First-principles data

At the HSE06 ΔSCF on r2SCAN geometries level, a Ga atom (with a share of the trapped electrons; neighbours O at 1.86, 1.93 and 2.02 Å; nearest metal Zn at 2.50 Å; 3.48 Å from the defect) at interstitial H (charge -1; as a hydroxyl; nearest metals Zn at 2.4 Å, Zn at 2.4 Å, Zn at 2.6 Å, Zn at 2.7 Å and Zn at 3.2 Å) in amorphous Ga-Zn-O with Ga:Zn = 1:1 (remark: not checked against measurements; a learned potential made the glass; metals trap two of the electrons; includes a lasting rearrangement of the glass; without the cell's charged background, about 0.2 eV higher per unit of positive charge) shows a Ga 2p core-level shift (CLS) from the mean Ga binding energy in the pristine film of -0.94 eV.
According to r2SCAN+rVV10, the band of the Si-O stretch of O bonded to Hf and Si (mixed with the Hf-O stretch of O bonded to Hf and Si; one mode per cell) at the reacting site after the step O-HfCl(OH)2* + H2O → O-Hf(OH)3* + HCl (earlier: HfCl4 binds at O-H and loses Cl as HCl, then H2O replaces the grafted group's Cl with OH, releasing HCl (twice)) on α-cristobalite SiO₂(101) with a single-silanol density of 4.9 nm⁻² (cell covering 1.6 square nanometres) (remark: the product may have lower forms) has an average length of the stretching bonds of 1.608 angstrom, a longitudinal Cartesian force constant between the bonded atoms of 26.6 eV/Å² and a relative contribution of the named vibration to the band of 53 %.
According to rev-vdW-DF2, substitutional Nb at the Ti site 0.6 Å below the Si/Ti-terminated C54-TiSi₂(131) surface (indices refer to a cell with a < b < c) (remark: this method missed its lab check on pure metals) has a substitution energy E_sub (Nb on the Ti site, elemental solid reference states) of 0.12 eV and a segregation energy E_seg with respect to the same type of site at a depth of 4.6 Å (negative if this site is favoured) of 0.10 eV.
According to RPBE//r2SCAN+rVV10, a neutral Ga atom on Si's site in clean Si(001)-2×1 with +3.0% in-plane biaxial strain (cell cross-section 2.51 nm² parallel to the surface) (remark: r2SCAN+rVV10 missed its lab check; a bare dimer is flat rather than buckled in some state; a structure isn't fully relaxed; includes a rearrangement of the surface; on this stretched face a flat dimer may be lower; the reference has a trapped carrier, so it depends on that one's depth) has an energy of the atom in the third layer under a dimer row relative to the ninth layer of -0.67 eV and a segregation energy from the ninth to the fourth atomic layer (under a dimer row), negative if favourable of -1.17 eV.
At the RPBE on rescaled r2SCAN geometries level, bromine trapped by the nickel vacancy in Al₃Ni₂ (#164) (Br neighboring 7 Al, incl. Ni vacancy formation, μ_Br from Br₂(g), μ_Ni from pure Ni) (remark: not checked against measurements) shows a heat of solution without zero-point correction of 3.89 eV and a solution energy with zero-point vibrational energy (ZPVE) evaluated at the r2SCAN level of 3.91 eV.
At the HSE06-D3(BJ)//r2SCAN+rVV10 with a ωB97M-V cluster correction level, the etch step (*N)2(*NH)SiH + H2O(g) → (*N)(*NH)SiH(OH) + *NH (H2O breaking the Si-N back bond (to *N)) on β-Si3N4(0001) with 6.0 Si-H and 6.0 NH per nm² (1.50 nm² cell) (remark: r2SCAN+rVV10 missed its lab check on barriers) shows an energy barrier from the adsorbed reactants to the transition state of 1.53 eV, a transition-state energy relative to the separated reactants of 1.16 eV, an Ea (reverse) of 0.55 eV and an overall activation barrier ΔE‡ (largest uphill difference between any state and a subsequent one) of 1.53 eV.
According to r2SCAN-D4//ωB97X-D3(BJ), the gas-phase dissociative electron attachment e⁻ + LaCp2(SiH3) → LaCp(SiH3) + Cp⁻ (remark: not checked against measurements) has a thermochemical threshold Eth(0 K) of 2.48 eV.
At the DFT (r2SCAN) level, an O atom (bonded to 1 In and 3 Zn at 1.94 to 2.14 Å) in amorphous In-Ga-Zn oxide (In:Ga:Zn = 5:1:6) (defect-free, quenched sample 6) (remark: such values missed their lab check; a learned potential made the glass; the sign means little, as η is near 1) shows a C_Q (e²qQ/h) of ¹⁷O of 1.27 MHz and an EFG asymmetry parameter η of 0.96.
At the DFT-PBEsol level, interstitial C at the coincidence interface of Si-terminated NiSi2(111) with O-terminated α-quartz SiO2(0001) (one solute atom per 0.88 nm², matched at 7:4 surface cells, rotated by 19.1°, SiO2 strained by 2.4% and 2.4%) (remark: not checked against measurements; an idealized interface, with no sites tried inside the SiO2; the partner has distorted) shows a segregation energy at the most stable site, relative to an interstitial site in bulk NiSi₂ (negative = favourable) of -2.06 eV.
According to harmonic transition-state theory on optB88-vdW//rev-vdW-DF2, the reaction Zn(C2H5)(acac)* → Zn(acac)* + C2H5* on Co(0001) (acac: acetylacetonate) (remark: the same calculation in rev-vdW-DF2 missed its lab check on barriers) has a log10 kb (s⁻¹ per site, unit coverages) at 300 °C of 7.9 and a log10 of the reaction probability per gas-surface collision at 300 °C of 0.0.
At the r2SCAN+rVV10//rev-vdW-DF2 level, the reaction Si2H6* → SiH3SiH2* + H* on Rh(211) precovered with 1.7 hfac per nm² (1.78 nm² cell, hfac: hexafluoroacetylacetonate) (remark: the same calculation in rev-vdW-DF2 missed its lab check on clean surfaces' barriers; an adsorbed state may be short-lived; only a state on top of the layer, and a chemisorbed one may have been missed; it may split as it lands; the layer has a lower arrangement that the search missed; the search may have missed a lower arrangement of the layer; the saddle is mainly another motion than the bond's breaking; the slab's lower magnetic state isn't used) shows an ETS − EIS, with the adsorbed reactant as initial state of 0.00 eV.
At the HSE06 on r2SCAN geometries level, S-doped In₂O₃ (Ia-3, 4.17% of O sites substituted, 1.9×10²¹ cm⁻³) (neutral dopants arranged periodically, fixed undoped r2SCAN cell, without spin-orbit interaction) (remark: not checked against measurements) shows a conduction electron group velocity as a fraction of the undoped band's at the filling level for one electron per dopant atom, corrected for folding by the dopant superlattice of 0.99, an unfolded CB spectral weight at EF assuming 1 e⁻ per dopant of 95 %, a site-projected CB weight on S (at the filling level for 1 electron/dopant) of 2.8 % and a fraction of the conduction band on the replaced host atom prior to doping, at the filling level for one electron per dopant of 2.0 %.